| Compound | Symmetry | System | Theory | E_surf [J/m2] |
|---|---|---|---|---|
| Sr2Mn2SnO8 | C2/m | (110) surface, 15.5 Å film | PET-OMat-S+D3(BJ) (machine-learned potential) | 1.0 |